formula	method	remark	hole effective mass (harmonic mean over directions) [mₑ]
cubic barium titanium oxide	PBE	doubtful	1.155